First-principles data

ordered CdS0.5Se0.5 (P-4m2) was studied in HSE06, where its calculated minimum direct band gap equals 1.829 eV.